DFT results

* amorphous In-Ga-O with In:Ga = 2:1, In atom (neighbours O at 2.06, 2.11, 2.17, 2.18, 2.36 and 2.39 Å; nearest metal Ga at 3.16 Å; 2.43 Å from the defect) at interstitial H (charge +1; as a hydroxyl; nearest metals In at 2.4 Å, In at 2.4 Å, In at 3.0 Å, Ga at 3.1 Å and Ga at 3.1 Å): HSE06 on r2SCAN geometries (remark: such values missed their lab check, which had only other elements; a learned potential made the glass; the sign means little, as η is near 1) ¹¹⁵In C_Q -309 MHz, EFG asymmetry parameter η 0.98
* amorphous In-Ga-Zn-O (In:Ga:Zn = 1:2:1), In atom (bonded to 6 O; 2.70 Å from the defect) at interstitial H (charge -1; as a hydroxyl; nearest metals Zn at 2.3 Å, Ga at 2.6 Å, In at 2.7 Å, In at 2.7 Å and In at 2.8 Å): LAK on r2SCAN geometries (remark: such values missed their lab check, which had only other elements; a learned potential made the glass; metals trap two of the electrons, and in HSE06 such forms are almost never as stable as charge +1; includes a lasting rearrangement of the glass) ¹¹⁵In C_Q 219 MHz
* amorphous In-Ga-Zn-O (In:Ga:Zn = 10:1:1), In atom (bonded to 5 O; 3.95 Å from the defect) (the lower in coupling of 2 such) at an O vacancy (charge +2; the missing O was bonded to 4 In; nearest metals In at 2.1 Å, In at 2.4 Å, In at 2.4 Å, In at 2.7 Å and In at 3.6 Å): LAK on r2SCAN geometries (remark: such values missed their lab check, which had only other elements; a learned potential made the glass) ¹¹⁵In C_Q -224 MHz
* amorphous In-Ga-Zn oxide (In:Ga:Zn = 5:1:6), In atom (bonded to 6 O; 3.24 Å from the defect) at an O vacancy with one H 3.3 Å away (charge -1; as H on metal; the missing O was bonded to 2 In and 2 Zn; the metals nearest to the vacant site are In at 1.6 Å, Zn at 1.8 Å, Zn at 2.0 Å, Zn at 2.3 Å and Zn at 3.6 Å): HSE06 on r2SCAN geometries (remark: such values missed their lab check, which had only other elements; a learned potential made the glass; it may ionize in a larger cell; metals trap two of the electrons, and in HSE06 such forms are almost never as stable as charge +1) ¹¹⁵In C_Q -136 MHz
* amorphous In-Ga-Zn-O (In:Ga:Zn = 1:3:6), In atom (bonded to 6 O at 2.07 to 2.36 Å), quenched structure 7, no defects: LAK on r2SCAN geometries (remark: such values missed their lab check, which had only other elements; a learned potential made the glass; the sign means little, as η is near 1) ¹¹⁵In C_Q -233 MHz
* a-InGaZnO4 (low density, 5.53 g/cc), In atom (bonded to 5 O; 2.36 Å from the defect) at an O vacancy (charge +2; the missing O was bonded to 1 In, 1 Ga and 2 Zn; nearest metals Zn at 1.5 Å, Ga at 2.3 Å, In at 2.4 Å, Ga at 3.2 Å and Zn at 3.3 Å): r2SCAN meta-GGA (remark: such values missed their lab check, which had only other elements; a learned potential made the glass) ¹¹⁵In C_Q 384 MHz, EFG asymmetry parameter η 0.28
* amorphous In-Ga-O with In:Ga = 1:5, In atom (bonded to 5 O; 3.61 Å from the defect) at an O vacancy holding one H (charge -1; as H on metal; the missing O was bonded to 1 In and 2 Ga; nearest metals Ga at 1.7 Å, In at 1.8 Å, Ga at 2.2 Å, Ga at 3.2 Å and Ga at 3.3 Å): LAK on r2SCAN geometries (remark: such values missed their lab check, which had only other elements; a learned potential made the glass; metals trap two of the electrons, and in HSE06 such forms are almost never as stable as charge +1) ¹¹⁵In C_Q 115 MHz
* amorphous In-Zn-O with In:Zn = 2:1, In atom (bonded to 5 O; 3.99 Å from the defect) at an O vacancy with one H 3.8 Å away (charge -1; as H on metal; the missing O was bonded to 3 In and 1 Zn; the metals nearest to the vacant site are Zn at 1.8 Å, In at 1.8 Å, In at 2.2 Å, Zn at 2.9 Å and In at 3.2 Å): LAK on r2SCAN geometries (remark: such values missed their lab check, which had only other elements; a learned potential made the glass; it may ionize in a larger cell; metals trap two of the electrons, and in HSE06 such forms are almost never as stable as charge +1) ¹¹⁵In C_Q -147 MHz